Task: estimate the optB88-vdW on rev-vdW-DF2 geometries result for an ordered monolayer of the phosphonic acid C4H11O3P (R-PO(OH)2 → RPO3H* + H*, R = butyl, H* on a surface anion) on adsorbate-free AlN(101̄0) (remark: this kind of calculation missed its lab check; at one density or more, protons moved, so the layer isn't quite the equation's product; at one density or more, the molecules pull a cation off the surface, and may etch it).
Answer: grafting density σ with minimum energy per molecule (σ = 2.59, 3.24 or 4.32) 3.24 molecules/nm²

Task: estimate the rev-vdW-DF2 result for an ordered monolayer of the phosphonic acid C18H39O3P (R-PO(OH)2 → RPO3H* + H*, R = octadecyl, H* on a surface anion) on bare tetragonal SrTiO3(001), TiO2-ended (remark: this kind of calculation missed its lab check).
Answer: grafting density σ with minimum energy per molecule (σ = 2.2, 3.3 or 4.95) 3.30 molecules/nm²

Task: estimate the BEEF-vdW on rev-vdW-DF2 geometries result for an ordered monolayer of the phosphonic acid C6H7O3P (R-PO(OH)2 → RPO3H* + H*, R = phenyl, H* on a surface anion) on bare α-Al2O3(1-102) (remark: this kind of calculation missed its lab check; at one density or more, protons moved, so the layer isn't quite the equation's product).
Answer: grafting density σ with the lower energy per molecule (tested at 2.74 and 4.11) 2.74 molecules/nm²

Task: estimate the rev-vdW-DF2 result for an ordered monolayer of the thiol C6HF5S (R-SH → RS* + H*, R = pentafluorophenyl, H* on a surface anion) on clean (001) surface of monoclinic HfO₂ (remark: this kind of calculation missed its lab check; at one density or more, includes a rearrangement of the surface; at one density or more, the reference surface relaxed to a lower form).
Answer: grafting density σ with minimum energy per molecule (σ = 1.9, 2.53 or 3.79) 1.90 molecules/nm²

Task: estimate the r2SCAN+rVV10 on rev-vdW-DF2 geometries result for an ordered monolayer of the sulfonic acid C10H5F17O3S (R-SO3H → RSO3* + H*, R = 1H,1H,2H,2H-perfluorodecyl, H* on a surface anion) on bare monoclinic ZrO2(001) (remark: this kind of calculation missed its lab check; at one density or more, includes a rearrangement of the surface).
Answer: grafting density σ with minimum energy per molecule (σ = 1.86, 2.48 or 3.73) 1.86 molecules/nm²

Q: What does rev-vdW-DF2 give for an ordered monolayer of the amine C18H39N (R-NH2 → RNH2*, R = octadecyl) on Ti(0001) (clean surface) (remark: this kind of calculation missed its lab check; r2SCAN+rVV10's magnetism here may be an artefact; at one density or more, without spin, though the layer may be magnetic)?
A: The grafting density σ with minimum energy per molecule (σ = 3.85, 4.49 or 5.39) is 3.85 molecules/nm².

Q: What does BEEF-vdW on rev-vdW-DF2 geometries give for an ordered monolayer of the thiol C12H26S (R-SH → RS* + ½ H2, R = dodecyl) on bare Re(0001) (remark: this kind of calculation missed its lab check)?
A: The grafting density σ with minimum energy per molecule (σ = 3.81, 4.36 or 5.08) is 3.81 molecules/nm².

Q: What does r2SCAN+rVV10 on rev-vdW-DF2 geometries give for an ordered monolayer of the carboxylic acid C7H6O2 (R-COOH → RCOO* + H*, R = phenyl, H* on a surface anion) on adsorbate-free β-phase Ga₂O₃(010) (remark: this kind of calculation missed its lab check)?
A: The grafting density σ with minimum energy per molecule (σ = 1.46, 2.91 or 4.37) is 1.46 molecules/nm².